Computed values

| Formula | Space group | System | Theory | Remark | Result |
|---|---|---|---|---|---|
| monoclinic RuSiO5 | C2/c, No. 15 | - | r²SCAN+rVV10 | the magnetic order is undecided | maximum local magnetic moment 0.99 Bohr magnetons; spontaneous magnetization 0.00 T; abs((N_↑ − N_↓)/(N_↑ + N_↓)) at EF 0.00 %; E(lowest non-FM order) − E(FM) -1 meV per magnetic atom |
| Hf3Pd4P4 | Pm | (20-1) surface | r2SCAN | - | surface energy γ 1.52 J/m2 |
| MoGe2P6 | P-1 | - | r²SCAN+rVV10 | - | bulk modulus K 122 GPa |
| tetragonal KWN2 | I-42d, No. 122 | - | r2SCAN | - | atomic volume 18.6 Å3/atom |